First-principles data

When YPt3Sn [I4mm] is calculated with r2SCAN, the elastic constant C11 is 164 GPa, the elastic constant C12 is 105 GPa, the elastic constant C13 is 90.1 GPa, the elastic constant C33 is 180 GPa, the elastic constant C44 is 41.0 GPa and the elastic constant C66 is 74.9 GPa.
When Mg3In2Ga2 [P-1] is calculated with r2SCAN, the elastic constant C45 is -2.6 GPa, the elastic constant C46 is -2.0 GPa and the elastic constant C56 is 0.1 GPa.
We ran r2SCAN on La2MnIn8 [P4/mmm] and found that its elastic constant C11 is 94.1 GPa, its elastic constant C12 is 24.0 GPa, its elastic constant C13 is 37.9 GPa, its elastic constant C33 is 98.0 GPa, its elastic constant C44 is 32.6 GPa and its elastic constant C66 is 30.3 GPa.
When BiAlSe2 [C2/c] is calculated with r²SCAN+rVV10, the elastic constant C44 is 33.3 GPa, the elastic constant C55 is 8.9 GPa, the elastic constant C66 is 6.5 GPa, the elastic constant C15 is 21.5 GPa, the elastic constant C25 is -6.5 GPa and the elastic constant C35 is -6.0 GPa.
We ran r2SCAN on PdAg4Au [C2/m] and found that its elastic constant C46 is -0.4 GPa.
We ran r2SCAN on CsNp(SO4)2 [P21/c] and found that its elastic constant C11 is 59.4 GPa, its elastic constant C12 is 22.4 GPa, its elastic constant C13 is 28.4 GPa, its elastic constant C22 is 32.7 GPa, its elastic constant C23 is 22.0 GPa and its elastic constant C33 is 68.5 GPa.
When Ti4Co2In5 [P2/m] is calculated with r2SCAN, the elastic constant C11 is 184 GPa, the elastic constant C12 is 55.3 GPa, the elastic constant C13 is 60.9 GPa, the elastic constant C22 is 195 GPa, the elastic constant C23 is 60.1 GPa and the elastic constant C33 is 196 GPa.
We ran r2SCAN on CuTi2(PO4)3 [R-3c] and found that its elastic constant C11 is 243 GPa, its elastic constant C12 is 108 GPa, its elastic constant C13 is 83.9 GPa, its elastic constant C33 is 167 GPa, its elastic constant C44 is 41.1 GPa and its elastic constant C14 is -12.1 GPa.
We ran r2SCAN on TiAgB [R3m] and found that its elastic constant C11 is 306 GPa, its elastic constant C12 is 67.6 GPa, its elastic constant C13 is 73.8 GPa, its elastic constant C33 is 218 GPa, its elastic constant C44 is 39.9 GPa and its elastic constant C14 is 2.7 GPa.
We ran r2SCAN on Ti3V2Zn [P4/mmm] and found that its elastic constant C11 is 175 GPa, its elastic constant C12 is 92.9 GPa, its elastic constant C13 is 96.1 GPa, its elastic constant C33 is 171 GPa, its elastic constant C44 is 84.7 GPa and its elastic constant C66 is 71.4 GPa.
When C10H26IKN2O6 [P-1] is calculated with r²SCAN+rVV10, the elastic constant C44 is 9.1 GPa, the elastic constant C55 is 7.9 GPa, the elastic constant C66 is 6.9 GPa, the elastic constant C14 is -2.2 GPa, the elastic constant C15 is -3.8 GPa and the elastic constant C16 is -1.3 GPa.
When Mn2Pd4InSn [R-3m] is calculated with r2SCAN, the elastic constant C11 is 217 GPa, the elastic constant C12 is 110 GPa, the elastic constant C13 is 89.5 GPa, the elastic constant C33 is 238 GPa, the elastic constant C44 is 32.2 GPa and the elastic constant C14 is -28.9 GPa.
We ran r2SCAN on Sc2GaS [Cmcm] and found that its elastic constant C44 is 52.1 GPa, its elastic constant C55 is 95.2 GPa and its elastic constant C66 is 55.2 GPa.
We ran r2SCAN on NaLiB4O7 [Fdd2] and found that its elastic constant C11 is 139 GPa, its elastic constant C12 is 32.5 GPa, its elastic constant C13 is 37.2 GPa, its elastic constant C22 is 144 GPa, its elastic constant C23 is 61.4 GPa and its elastic constant C33 is 76.7 GPa.
We ran r2SCAN on Y2MgZrO6 [P21/c] and found that its elastic constant C11 is 286 GPa, its elastic constant C12 is 116 GPa, its elastic constant C13 is 100 GPa, its elastic constant C22 is 323 GPa, its elastic constant C23 is 120 GPa and its elastic constant C33 is 186 GPa.
When Pd5Si3 [C2/c] is calculated with r2SCAN, the elastic constant C44 is 38.3 GPa, the elastic constant C55 is 57.5 GPa, the elastic constant C66 is 49.7 GPa, the elastic constant C15 is 11.6 GPa, the elastic constant C25 is -1.5 GPa and the elastic constant C35 is 10.7 GPa.
When Ca8N4S [F-43m] is calculated with r2SCAN, the elastic constant C11 is 63.7 GPa, the elastic constant C12 is 49.9 GPa and the elastic constant C44 is 27.8 GPa.
We ran r2SCAN on CaLa8Ir4 [C2/m] and found that its elastic constant C46 is 2.4 GPa.
When CaLa8Rh4 [C2/m] is calculated with r2SCAN, the elastic constant C44 is 17.4 GPa, the elastic constant C55 is 8.9 GPa, the elastic constant C66 is 10.4 GPa, the elastic constant C15 is 0.1 GPa, the elastic constant C25 is 5.4 GPa and the elastic constant C35 is 1.6 GPa.
We ran r2SCAN on Rb4PtSi2O7 [P-1] and found that its elastic constant C24 is 13.5 GPa, its elastic constant C25 is 7.3 GPa, its elastic constant C26 is 5.6 GPa, its elastic constant C34 is 13.4 GPa, its elastic constant C35 is 3.4 GPa and its elastic constant C36 is 2.8 GPa.
We ran r2SCAN on Ca2Pd2Ge3 [Cmcm] and found that its elastic constant C11 is 120 GPa, its elastic constant C12 is 58.0 GPa, its elastic constant C13 is 54.3 GPa, its elastic constant C22 is 164 GPa, its elastic constant C23 is 52.0 GPa and its elastic constant C33 is 181 GPa.
We ran r²SCAN+rVV10 on MgInAlSe4 [I-4] and found that its elastic constant C11 is 50.1 GPa, its elastic constant C12 is 23.3 GPa, its elastic constant C13 is 32.1 GPa, its elastic constant C33 is 49.6 GPa, its elastic constant C44 is 28.3 GPa and its elastic constant C66 is 22.0 GPa.
We ran r2SCAN on BaMg2InSn [P4/nmm] and found that its elastic constant C11 is 69.5 GPa, its elastic constant C12 is 19.2 GPa, its elastic constant C13 is 25.0 GPa, its elastic constant C33 is 71.8 GPa, its elastic constant C44 is 25.8 GPa and its elastic constant C66 is 26.2 GPa.
When Sc4BiSbSe2 [P2/m] is calculated with r2SCAN, the elastic constant C11 is 128 GPa, the elastic constant C12 is 37.3 GPa, the elastic constant C13 is 54.6 GPa, the elastic constant C22 is 129 GPa, the elastic constant C23 is 55.0 GPa and the elastic constant C33 is 123 GPa.
We ran r2SCAN on Fe4Al11 [P-1] and found that its elastic constant C24 is -5.5 GPa, its elastic constant C25 is -7.6 GPa, its elastic constant C26 is -16.1 GPa, its elastic constant C34 is 2.8 GPa, its elastic constant C35 is -12.0 GPa and its elastic constant C36 is 9.7 GPa.
We ran r²SCAN+rVV10 on C6H4N2S3 [Cc] and found that its elastic constant C11 is 20.7 GPa, its elastic constant C12 is 10.0 GPa, its elastic constant C13 is 9.1 GPa, its elastic constant C22 is 17.4 GPa, its elastic constant C23 is 10.7 GPa and its elastic constant C33 is 17.5 GPa.
When BaLaAs2S6 [P21/c] is calculated with r²SCAN+rVV10, the elastic constant C11 is 50.5 GPa, the elastic constant C12 is 15.8 GPa, the elastic constant C13 is 26.8 GPa, the elastic constant C22 is 54.6 GPa, the elastic constant C23 is 33.1 GPa and the elastic constant C33 is 75.1 GPa.
We ran r²SCAN+rVV10 on TiTe2 [R-3m] and found that its elastic constant C11 is 76.1 GPa, its elastic constant C12 is 19.8 GPa, its elastic constant C13 is 11.2 GPa, its elastic constant C33 is 35.0 GPa, its elastic constant C44 is 6.4 GPa and its elastic constant C14 is -0.3 GPa.
When PdIrTe4 [P2/m] is calculated with r²SCAN+rVV10, the elastic constant C11 is 68.8 GPa, the elastic constant C12 is 33.5 GPa, the elastic constant C13 is 39.2 GPa, the elastic constant C22 is 142 GPa, the elastic constant C23 is 44.7 GPa and the elastic constant C33 is 145 GPa.
We ran r2SCAN on MnPd4Au4 [I4/mmm] and found that its elastic constant C11 is 228 GPa, its elastic constant C12 is 109 GPa, its elastic constant C13 is 146 GPa, its elastic constant C33 is 200 GPa, its elastic constant C44 is 63.9 GPa and its elastic constant C66 is 30.4 GPa.
We ran r2SCAN on FeB-type YCu [Pnma] and found that its elastic constant C44 is 28.0 GPa, its elastic constant C55 is 16.0 GPa and its elastic constant C66 is 31.8 GPa.
We ran r²SCAN+rVV10 on C7H14N2O4 [P-1] and found that its elastic constant C24 is -1.7 GPa, its elastic constant C25 is 0.5 GPa, its elastic constant C26 is 4.7 GPa, its elastic constant C34 is 1.2 GPa, its elastic constant C35 is 2.7 GPa and its elastic constant C36 is 3.1 GPa.